At the MACE-MPA-0 (machine-learned potential) level, HfFe2In (P4/mmm) shows a bulk modulus B0 of 126 GPa. At the r²SCAN level, SiGe (I-4) (in the unit cell of SiSn) shows a bulk modulus B0 of 22 GPa. At the vdW-DF3-opt1 level, Sc2RhCu (Fm-3m) shows a bulk modulus B0 of 125 GPa. According to EAM (force field), CoNi5Ti (I4mm) has a bulk modulus B0 of 142 GPa. At the PET-MAD-S 1.6 (machine-learned potential) level, Cu2ZnBr2I2 (P1) shows a bulk modulus B0 of 26 GPa. According to r²SCAN, Zr2Cu2GeSiSb2 (P-4m2) has a bulk modulus B0 of 108 GPa. According to MACE-MPA-0 (machine-learned potential), La2Ag2ZnCd (P-3m1) has a bulk modulus B0 of 51 GPa. At the DFT-LDA level, Ca2AuO2Cl (R-3m) shows a bulk modulus B0 of 75 GPa.